Formula; System; Method; Result
gas-phase reaction WF6 + cyclo[OSiH2OSiH2] → W(OSiH2OSiH2F)F5; "second reactant: a molecular model of a siloxane ring of two Si; surface modeled: silica"; ωB97X-D3(BJ); "W Hirshfeld charge (product) 0.97 e; q_Hirshfeld(Si) at the reaction site in the product 0.49 e"
addition reaction WOF4 + CH3OH → W(CH3O)(OH)F4 in the gas phase; -; ωB97X-D3(BJ); W Hirshfeld charge (product) 0.91 e
insertion channel of the gas-phase SiF2 + WCl5 reaction leading to W(SiClF2)Cl4; -; ωB97X-D3(BJ); "W Hirshfeld charge (product) 0.37 e; Si Hirshfeld charge (product) 0.39 e"
the gas-phase oxidative addition W(CO)5 + HI → WHI(CO)5; -; ωB97X-D3(BJ); W Hirshfeld charge (product) 0.05 e
addition reaction WO2Cl2 + BCl3 → WO(BCl2O)Cl3 in the gas phase; -; ωB97X-D3(BJ); "W Hirshfeld charge (product) 0.73 e; B Hirshfeld charge (product) 0.21 e"
gas-phase insertion WH2Cp2 + SiCl2 → WH(SiHCl2)Cp2; -; ωB97X-D3(BJ); "W Hirshfeld charge (product) 0.15 e; Si Hirshfeld charge (product) 0.17 e"
gas-phase oxidative addition WCp2 + SiH4 → WH(SiH3)Cp2; -; ωB97X-D3(BJ); W Hirshfeld charge (product) 0.15 e
the gas-phase oxidative addition W(CO)5 + SiH2Cl2 → W(SiH2Cl)Cl(CO)5; -; ωB97X-D3(BJ); W Hirshfeld charge (product) 0.07 e